{"compound": "amorphous HfO2 with 6.7×10¹⁴ OH/cm²", "system": "diethylzinc adsorbed on a full inhibitor layer of aniline (bound by aniline + OH* → C6H6N* + H2O; 4.2 per nm²), 1.19 nm² supercell, gas pressure 10 Pa", "method": "transition-state theory on r2SCAN+rVV10", "remark": "not checked against measurements; one patch of a glass that a learned potential made; with estimated vibrations", "log₁₀ of the equilibrium fractional surface coverage of the undissociated molecule at 250 °C, reactions excluded": -7.8}